Simulation summary

interstitial O in amorphous In-Ga-Zn oxide (In:Ga:Zn = 3:1:1) (at a site where it rests at charge 0 as a peroxide ion, with O bonded to Ga at 2.08 Å, In at 2.11 Å, and O bonded to In at 2.18 Å, In at 2.24 Å, In at 2.43 Å) was studied in DD-PBE0 (remark: a learned potential made the glass; not checked against measurements, and a related check on crystals missed; one site in one model), where its (2-/0) thermodynamic transition level below the conduction band edge equals 1.29 eV and its (2-/0) thermodynamic transition level above the valence band edge equals 1.83 eV.
lanthanum-doped wurtzite AlN (25% of cation sites) (stress-free, Al36La12N48 SQS supercell, one configuration) was studied in DFT (LDA) (remark: the same calculation in r2SCAN+rVV10 missed its lab check), where its electromechanical coupling coefficient k_t² equals 4.2 %.
Within r²SCAN ΔSCF, a metal with a share of the trapped electrons at interstitial H (charge -1; with two electrons trapped on metals) in amorphous In-Ga-Zn oxide (In:Ga:Zn = 1:1:2) (remark: not checked against measurements; a learned potential made the glass; without the cell's charged background, about 0.2 eV higher per unit of positive charge; some sites may ionize in a larger cell; some sites aren't minima in HSE06; most sites include a lasting rearrangement of the glass; most sites are probably less stable than at charge +1) is found to have an avg. ΔBE(In 3d) (20 In sites, vs. mean In BE of the defect-free film) of -0.44 eV, a lowest shift in In 3d core-electron binding energy (ΔCEBE) among 20 indium sites, measured from the indium mean in the defect-free film of -1.05 eV, an In 3d core-level binding energy shift relative to the In average in the defect-free film (maximum over 20 sites where the atom is In) of 0.01 eV, a mean In 3d core-level binding-energy shift over the 8 sites bonded to 3 O (relative to the In mean in the defect-free film) of -0.42 eV, a mean In 3d core-level binding-energy shift over the 9 sites bonded to 4 O (relative to the In mean in the defect-free film) of -0.47 eV and a mean In 3d core-level binding-energy shift over the 3 sites bonded to 5 O (relative to the In mean in the defect-free film) of -0.40 eV.
the aqueous reaction Si(OH)3-NH2 + OH⁻ (Si–N scission, SiN_x cluster model) (associative pathway, 3 additional explicit waters, etchant concentration 1 mol/L) was studied in ωB97M-V/SMD//B3LYP-D4 (remark: this method missed its lab check), where its reactant complex (RC) electronic energy relative to infinitely separated reactants equals -86.4 kJ/mol, its ΔE‡_el (separated reactants → TS1, Si-O bond formation) equals -29.5 kJ/mol, its electronic energy of the first intermediate (adduct) relative to the separated reactants equals -71.1 kJ/mol, its Eel(TS2, H transfer) − Eel(separated reactants) equals -46.6 kJ/mol, its ΔE_elec of INT2 (adduct) vs. separated reactants equals -83.8 kJ/mol and its relative electronic energy of TS3 (H transfer, separated reactants set to zero) equals -66.6 kJ/mol.
lanthanum–gadolinium co-doped tetragonal Hf0.5Zr0.5O2 (P42/nmc), on 3.12% and 3.12% of cation sites respectively, with 1.56% of O sites vacant as compensation (stress-free, Hf15Zr15LaGdO63 SQS supercell, one configuration) was studied in DFT (LDA) (remark: the same calculation in r2SCAN+rVV10 missed its lab check; the tetragonal cell is distorted, and is tetragonal only on average; the cell is held, and may deform if free; linear only in small fields), where its tr(ε^S)/3 (static, relative) equals 33.4, its lowest principal clamped static permittivity ε^S equals 22.5, its intermediate principal component of the static permittivity tensor (clamped) equals 35.8 and its highest principal component of the static clamped-strain permittivity equals 41.9.
the decomposition of surface-bound AlH2I to surface-bound AlH2 and iodine adatom on Mo(110) was studied in optB88-vdW//rev-vdW-DF2 (remark: the same calculation in rev-vdW-DF2 missed its lab check; a bond is so stretched that an adsorbate may be little more than its pieces), where its activation barrier relative to the adsorbed reactant equals 0.04 eV.
Within DFT-HSE06, an iron dopant on a gallium site (Fe_Ga) in InGaZnO4 (P2/m) (Ga and Zn ordered in rows, charge 0, spin 5/2, about Cs symmetry, nucleus: O with 1 Fe at 1.97 Å and 3 In at 2.20 to 2.23 Å, 1.97 Å from the atom with the most spin) is found to have a ¹⁷O isotropic hyperfine coupling constant of -12.7 MHz, a ¹⁷O dipolar hyperfine coupling T (A∥ = a_iso + 2T) of -2.28 MHz, a ¹⁷O NQCC of -0.55 MHz, an electric field gradient asymmetry parameter of 0.25, a net spin within the atom's Voronoi cell of 0.125 electrons and a s contribution to the site's PAW-sphere spin magnetisation of 0.008 electrons.
Within HSE06 on r²SCAN geometries, an O atom (bonded to 1 In and 2 Ga; 3.52 Å from the defect) at an O vacancy holding two H (charge +2; as one H on metal and a hydroxyl; the missing O was bonded to 1 In and 2 Ga; nearest metals Ga at 2.0 Å, In at 2.0 Å, Ga at 2.5 Å, Zn at 3.5 Å and Ga at 3.5 Å) in amorphous InGaZnO_x (In/Ga/Zn molar ratio 2/3/1) (remark: such values missed their lab check; a learned potential made the glass) is found to have an oxygen-17 quadrupolar coupling C_Q of 3.73 MHz.